formula; space group; case; theory; electron affinity [eV]
CaTlScN2; R3m; (11-20) surface, 5.1 Å film; rev-vdW-DF2; 2.86
α-MgCl2; R-3m; sheet, 2 layers; PBE+D3(BJ); 2.25
brucite (MgH₂O₂); -; two-dimensional (2D) nanosheet, 2L; r²SCAN+D3(BJ); 0.59
β-GaAlO₃ (1 0 0) surface; -; 17.7 Å thick film; vdW-DF; 3.93